DFT results

Q: What does PET-OMat-S (machine-learned potential) give for the (11-20) TaMoCN surface (P3m1) (8.8 Å film)?
A: The surface energy γ is 2.1 J/m2.

Q: What does PET-OMAD-S (machine-learned potential) give for the (010) ordered Hf0.25Ti0.75N surface (C2/m) (4.6 Å film)?
A: The surface energy γ is 3.1 J/m2.

Q: What does PET-OMat-S (machine-learned potential) give for the (10-10) NiAs-type CrSb surface (6.8 Å film)?
A: The surface energy γ is 0.9 J/m2.

Task: estimate the WC result for the (110) surface of chalcopyrite BeSiAs2 (I-42d) (11.3 Å film) (remark: doubtful: it includes the strain energy of another functional's geometry).
Answer: surface energy γ 1.0 J/m2